## Cr2O6Re in P42/mnm
a test of r2SCAN's magnetic order (no splitting calculated) results
mean AM spin splitting at the HSE06 level: 0.000 eV

## FeO in I41/acd
a study of an altermagnet's splitting in HSE06 (with r2SCAN+U's k-mesh correction) results
remark: from a coarse k-mesh
mean AM spin splitting at the HSE06 level: 0.480 eV

## Li2O3V in P-1
a test of r2SCAN+U's magnetic order (no splitting calculated) results
mean AM spin splitting at the HSE06 level: 0.000 eV

## F4Mn2O2Ti in P42nm
a study of an altermagnet's splitting in HSE06 (with r2SCAN+U's k-mesh correction) results
mean AM spin splitting at the HSE06 level: 0.058 eV

## CuH4Na2O4 in P21/c
a test of r2SCAN's magnetic order (no splitting calculated) results
mean AM spin splitting at the HSE06 level: 0.000 eV

## TlCrCl3 in C2/c
a test of r2SCAN+U+rVV10's magnetic order (no splitting calculated) results
mean AM spin splitting at the HSE06 level: 0.000 eV

## Cl4CrCs2 in Cmce
a test of r2SCAN+U+rVV10's magnetic order (no splitting calculated) results
mean AM spin splitting at the HSE06 level: 0.000 eV

## TlReOCl4 in C2/m
a test of r2SCAN+rVV10's magnetic order (no splitting calculated) results
mean AM spin splitting at the HSE06 level: 0.000 eV

## FeHO2 in P213
a study of an altermagnet's splitting in HSE06 (with r2SCAN's k-mesh correction) results
mean AM spin splitting at the HSE06 level: 0.053 eV

## F8H2Mn5 in Pbcn
HSE06 results
mean AM spin splitting at the HSE06 level: 0.000 eV

## Rh2O3(II)-type Fe2O3
a study of an altermagnet's splitting in HSE06 (with r2SCAN+U's k-mesh correction) results
mean AM spin splitting at the HSE06 level: 0.046 eV

## Ca2LuRuO6 in Pna21
a study of an altermagnet's splitting in HSE06 (with r2SCAN's k-mesh correction) results
remark: from a coarse k-mesh
mean AM spin splitting at the HSE06 level: 0.012 eV

## LiMnP in P4222
a study of an altermagnet's splitting in HSE06 (with r2SCAN+rVV10's k-mesh correction) results
remark: from a coarse k-mesh
mean AM spin splitting at the HSE06 level: 0.054 eV

## Cl6CrNi2 in Pnnm
a study of an altermagnet's splitting in HSE06 (with r2SCAN+U+rVV10's k-mesh correction) results
remark: from a coarse k-mesh
mean AM spin splitting at the HSE06 level: 0.103 eV

## F12Fe2Li3Mn in Imm2
a test of r2SCAN+U's magnetic order (no splitting calculated) results
mean AM spin splitting at the HSE06 level: 0.000 eV

## CuMnRbSe2 in I-4m2
a test of r2SCAN's magnetic order (no splitting calculated) results
mean AM spin splitting at the HSE06 level: 0.000 eV